Au$_{2}$PtSc$_{3}$ (P4/mmm, tetragonal) by MACE-MPA-0 (machine-learned potential) => Voigt–Reuss–Hill shear modulus 39.92 GPa, VRH Young's modulus 105.5 GPa, elastic stiffness c11 137.9 GPa, elastic stiffness c12 77.10 GPa, elastic stiffness c13 79.24 GPa, elastic stiffness c33 140.1 GPa
NiMo$_{7}$ (Im$\bar{3}$m, cubic) by PET-OMat-S (machine-learned potential) => Voigt–Reuss–Hill shear modulus 93.33 GPa, VRH Young's modulus 247.3 GPa, elastic stiffness c11 335.0 GPa, elastic stiffness c12 185.8 GPa, elastic stiffness c44 108.4 GPa, Hill-averaged Poisson ratio 0.325